First-principles data

crystal & space group & case & theory & geometry-optimised interlayer separation (layers 1 and 2 from the top) [Å] & geometry-optimised interlayer separation (layers 2 and 3 from the top) [Å] & geometry-optimised interlayer separation (layers 3 and 4 from the top) [Å] \\
\hline
Al2Sc & Fd-3m & freestanding (100) thin film (t = 1.07 nm), 11-atomic-layer slab with two Al-terminated surfaces & DFT-r2SCAN & 0.991 & 0.899 & 0.932 \\